[transition-state theory on rev-vdW-DF2//r²SCAN+rVV10] amorphous Al2O3 with 7.2 OH per nm², reaction [CH3S]* + MoO2Cl2 → Cl* + [CH3S]MoO2Cl at a full inhibitor layer of methanethiol (bound by MeSH + OH* → CH3S* + H2O; 4.5 per nm²), less one molecule per cell,, 1.11 nm² cell, gas at 10 Pa (remark: not checked against measurements; one patch of a glass that a learned potential made; the slab has a lower form; with estimated vibrations): log10 of the site-normalized net reaction rate in s⁻¹ at 250 °C, with competing channels neglected = 0.4, log10 of the site-normalized net reaction rate in s⁻¹ at 400 °C, with competing channels neglected = -0.1, log10 of the site-normalized net reaction rate in s⁻¹ at 550 °C, with competing channels neglected = -0.3
[transition-state theory on r²SCAN+rVV10] Cl-terminated α-cristobalite SiO₂(101) (4.9 Cl/nm²), reaction Cl* + aniline → NHPh* + HCl, 1.63 nm² periodic slab, gas held at 10 Pa (remark: this method missed its lab check on sticking probabilities): log10 of the site-normalized net reaction rate in s⁻¹ at 150 °C, with competing channels neglected = -10.0, log10 of the site-normalized net reaction rate in s⁻¹ at 250 °C, with competing channels neglected = -8.3, log10 of the site-normalized net reaction rate in s⁻¹ at 350 °C, with competing channels neglected = -7.2, log10 of the site-normalized net reaction rate in s⁻¹ at 450 °C, with competing channels neglected = -6.3
[transition-state theory on HSE06-D3(BJ)//r²SCAN+rVV10] amorphous HfO2 with 6.7 OH per nm², reaction [C6H6N]* + MoCl5 → Cl* + [C6H6N]MoCl4 at a full inhibitor layer of aniline (bound by aniline + OH* → C6H6N* + H2O; 4.2 per nm²), less one molecule per cell,, 1.19 nm² cell, gas at 10 Pa (remark: not checked against measurements; in the adsorbed product the ligand only bridges to the surface; one patch of a glass that a learned potential made; with estimated vibrations): log10 of the site-normalized net reaction rate in s⁻¹ at 250 °C, with competing channels neglected = 4.1, log10 of the site-normalized net reaction rate in s⁻¹ at 400 °C, with competing channels neglected = 4.1, log10 of the site-normalized net reaction rate in s⁻¹ at 550 °C, with competing channels neglected = 4.0
[transition-state theory on rev-vdW-DF2//r²SCAN+rVV10] bare TiN(100) slab, reaction [CH3S]* + Ru(tmm)(CO)3 → [CH3S]Ru(tmm)(CO)2* + CO (Ru(tmm)(CO)3 = tricarbonyl(trimethylenemethane)ruthenium) at a full inhibitor layer of methanethiol (bound by MeSH → CH3S* + ½ H2; 6.2 per nm²), less one molecule per cell,, 1.78 nm² periodic slab, gas held at 10 Pa (remark: not checked against measurements; an unconfirmed saddle; with estimated vibrations): log10 of the site-normalized net reaction rate in s⁻¹ at 150 °C, with competing channels neglected = -22.1, log10 of the site-normalized net reaction rate in s⁻¹ at 250 °C, with competing channels neglected = -18.3, log10 of the site-normalized net reaction rate in s⁻¹ at 350 °C, with competing channels neglected = -15.8